Crystal & Space group & Case & Functional & Remark & Substitutional energy [eV] \\
\hline
Mo3VSeTe7 & P3m1 & Br substituting for Te (site 6 of 7), 1 in 21 & DFT-r2SCAN & doubtful: it includes the strain energy of another functional's geometry & -0.69 \\